Rb2PtGe2 [P-3m1] | GGA-PBEsol | C11: 14.50 GPa | C12: 14.17 GPa | C13: 2.18 GPa | C33: 200.7 GPa | C44: -1.20 GPa
β-brass (CuZn) [Pm-3m], -1% biaxial strain in the (111) plane | MACE-MPA-0 (machine-learned potential) | lowest zone-centre optic mode frequency (negative when imaginary): 186.4 1/cm